Calculated properties

unsupported 5-cation-layer (111) slab cleaved from ferroelectric o-HfO$_2$ (Pca21), polar axis c, with 1 × (O²⁻ added on the positive face and O²⁻ taken off on the negative face) per 45 Å² cell | r²SCAN+rVV10 (remark: not checked against measurements) | change from the bulk in the spacing between cation layers 1 and 2 (counted from the polarization's positive face) -0.6 % | change from the bulk in the spacing between cation layers 4 and 5 (counted from the polarization's positive face) -0.5 %